Formula, Space group, Functional, Remark, Result
monolayer PtO2 stacked on monolayer WTe2, -, HSE06 with r2SCAN's spin-orbit shift, "unreliable, as it has next to no gap", calculated band gap E_g of the bottom layer 1.14 eV; calculated band gap E_g of the top layer 3.43 eV
"TeO3(0001) (R-3c) with a Mg4Ta2O9(0001) (P-3c1) overlayer, lattice match 2", -, r2SCAN+rVV10 with HSE06 band edges, -, valence band lineup (film measured from the substrate) -0.564 eV; conduction band lineup (film measured from the substrate) 2.18 eV
Nb5Se4(100) (I4/m) grown on HgF2(111) (Fm-3m), -, r2SCAN+rVV10, this method failed a lab check: work of separation, interfacial work of separation 1.70 J/m²
Ir3Ti on amorphous HfO2, -, r²SCAN, a learned potential made the glass; this method failed a lab check: effective work function on HfO₂, EWF 4.42 eV
monolayer SrFI stacked on monolayer HgI2, -, HSE06 with r2SCAN's spin-orbit shift, -, calculated band gap E_g of the bottom layer 2.56 eV; calculated band gap E_g of the top layer 5.42 eV
Cr(100) (Im-3m) grown on ZrN(100) (Fm-3m), -, r2SCAN+rVV10, -, interfacial work of separation 1.82 J/m²; shortest distance across the interface 2.21 Å; contact potential difference V_CPD 1.66 eV
Fe5Ir3, P4/mmm, r²SCAN, -, average volume per atom 13 Å³ per atom
Co(100) (Fm-3m) grown on MnSe(100) (Fm-3m), -, r2SCAN+rVV10, this method failed a lab check: work of separation, interfacial work of separation 1.76 J/m²
Pb(001) coating on rhombohedral perovskite-type LaAlO3(11−20), -, r2SCAN+rVV10, -, interlayer distance at the interface 2.43 Å
W(110) (Im-3m) grown on MnAs(10-10) (P63/mmc), -, r2SCAN+rVV10, -, interfacial work of separation 3.14 J/m²; shortest distance across the interface 2.49 Å; contact potential difference V_CPD 0.0770 eV
P213 RuSi(110) on Pbam PbZrO3(100), -, r2SCAN+rVV10 with HSE06 band edges, -, valence band lineup (film measured from the substrate) 1.26 eV; conduction band lineup (film measured from the substrate) -1.58 eV
YSe(100) (Fm-3m) grown on AgScO2(01-12) (R-3m), -, r2SCAN+rVV10, -, shortest distance across the interface 2.04 Å; dipole-induced potential shift at the interface -0.472 eV
GaAs(110) with a Sn overlayer, -, r²SCAN, -, interfacial energy 0.547 J/m²
Pm-3m NdHg(110) on P-3m1 CaCd2As2(0001), -, r2SCAN+rVV10 with HSE06 band edges, this method failed a lab check: a barrier's change between two metals on one substrate; 4f levels left out, barrier height Φ_Bn 0.587 eV; barrier height Φ_Bp 0.319 eV
MgSc2S4(110) (Fd-3m) with a SrCN2(01-12) (R-3m) overlayer, -, r2SCAN+rVV10 with HSE06 band edges, -, valence band lineup (film measured from the substrate) 0.502 eV; conduction band lineup (film measured from the substrate) 2.30 eV
CuGaSe2(110) (I-42d) with a ScF3(110) (Pm-3m) overlayer, -, r2SCAN+rVV10 with HSE06 band edges, -, valence band lineup (film measured from the substrate) -5.79 eV; conduction band lineup (film measured from the substrate) 1.64 eV